Simulation summary

hydroxyl-covered wurtzite-type ZnO(0001) bearing 5.6 bridge-bonded OH groups per square nanometer, surface Zn atom (bonded to 4 O; 1.2 Å below the adsorbate-free surface's top heavy atom; one of 2 alike) beside the adsorbed product of the step O-H* + O-InMe2* → (O)2InMe* + CH4 (earlier: InMe3 binds at O-H and loses Me as CH4), 0.92 nm⁻² coverage
functional: r2SCAN ΔSCF on r2SCAN+rVV10 geometries
remark: its lab check passed, but had no case like this; the slab has an unscreened polarization field; the product may have lower forms
final-state contribution to the Zn 2p3/2 core-level shift relative to the substrate peak: 0.13 eV